When PdZn3 in No. 139 is calculated with r²SCAN, the bulk modulus K is 132 GPa.
When LiNiVO4 in No. 95 (temperature: 300) is calculated with Boltzmann equation in r2SCAN+U, the average phonon linewidth-to-frequency ratio at 300 K from the Boltzmann transport equation with r2SCAN+U is 2.31 % and the wave-like tunneling fraction of the lattice thermal conductivity at 300 K from the Boltzmann transport equation with r2SCAN+U is 9.02 %.
We ran r2SCAN+rVV10 on Ba2NdAlO5 in No. 4 and found that its enthalpy of formation is -3.3 eV per atom.
When MgHfO3 in R3c is calculated with HSE06, the HSE06 lattice thermal conductivity along the most conductive direction at 300 K is 13.19 W m⁻¹ K⁻¹.